Computed values

Compound	Symmetry	Case	Functional	Remark	Result	observed
SrIrGe2	R-3m	+1.5% biaxial strain in the (0001) plane	DFT (r2SCAN)	without LO-TO splitting	highest Γ-point phonon frequency 187 1/cm	-
high-temperature Ru2Ge3	-	under an applied pressure of 6 GPa	DFT (PBEsol)	-	theoretical E_g 0.30 eV	Ru2Ge3 (tetragonal high-temperature phase, P-4c2) at ambient pressure: band gap = 0.34 eV (high-temperature phase, gap derived from resistivity, resistivity vs temperature)
triclinic Sc4La3BiO12	P1	-	DFT (PBEsol)	-	direction-averaged optical dielectric constant 5.362; orientationally averaged refractive index in the long-wavelength limit 2.316	-
Al2Se5	I4/m	+0.5% biaxial strain in the (001) plane	DFT (r2SCAN)	-	static dielectric constant ε_0 23.5	-
tetragonal MgCd4O5	I-4	-	hybrid DFT (HSE06)	-	a 7.837 Å; lattice parameter c 4.979 Å; crystal density 6.017 g/cm³; average distance from each atom to its closest neighbor 2.084 Å; shortest Cd–neighbor distance in the first coordination shell 2.191 Å; maximum first-shell bond length around cadmium 2.203 Å	-
monoclinic Pb3SnSeS3	Cm	-	DFT (r2SCAN)	doubtful: the cells may differ in a second way, such as a distortion that only some of them made, so their differences needn't come from the stated change	hole eff. mass (directional harmonic avg.) 0.139 m_e	-
rhombohedral Hg2Zn3STe4	R3m	-	DFT (r2SCAN)	doubtful: differences from other cells or methods may come from unequal k-meshes, smearings or other settings; without LO-TO splitting	highest Γ-point phonon frequency 303 1/cm	-
trigonal InAl3N4	P3m1	+2% [0001] uniaxial strain	DFT (PBEsol)	-	V/N 11.8 Å³/atom	-
triclinic AgAuBr2Cl2	P-1	-4.5% biaxial strain parallel to (001), zero out-of-plane strain	r2SCAN+D3(BJ)	-	theoretical smallest direct gap 0.380 eV	-
NaCl-type tin monoarsenide	-	under an applied pressure of 2 GPa	PET-OMAD-S (machine-learned potential)	-	VRH shear modulus G 30.90 GPa; Young's modulus E in the Hill approximation 81.91 GPa; C11 153.9 GPa; C12 40.46 GPa; C44 20.07 GPa; Voigt-Reuss-Hill Poisson ratio ν_VRH 0.326	-
CsMgAgTe2	Cmme	-	DFT (PBEsol)	-	electron effective mass 0.33 m_e	-
monoclinic Au2SiS3	Cc	constrained to the Au2GeS3 lattice	hybrid DFT (HSE06)	-	theoretical E_g 2.41 eV	-
monoclinic SrCaMgSe3	C2/c	-	DFT (r2SCAN)	-	mean Ca–neighbor distance (6 nearest neighbors) 2.973 Å; mean Sr–neighbor distance (6 nearest neighbors) 3.042 Å	-
tetragonal ScInN2	P-4m2	+0.75% [001] uniaxial strain	SevenNet-l3i5 (machine-learned potential)	-	V/N 15.3 Å³/atom	-
hexagonal Co6SiGe2	P-62m	-	hybrid DFT (HSE06)	-	theoretical E_g 0.00 eV	-
cubic barium aluminum tantalate	Fm-3m	-	DFT (PBEsol)	-	enthalpy of formation -3.12 eV per atom	-